{"formula": "unsupported 6-cation-layer (001) slab cleaved from ferroelectric o-Hf₀.₅Zr₀.₅O₂ (Pca21)", "case": "polar axis ∥ c, alternating Hf/Zr planes, 1 HCl added per face per 26 Å², +/− faces from as-cut P", "xc": "one-shot HSE06 on r²SCAN+rVV10 orbitals and geometries", "remark": "not checked against measurements; the film left that phase as it relaxed, and what it became depends on the search", "surface excess energy per unit area relative to the parent crystal and gaseous HCl at 0 K, averaged over both sides [J/m2]": 0.238, "energy measured from the monoclinic (P21/c) bulk and a reservoir of free HCl at 0 K [meV per cation]": 132.2}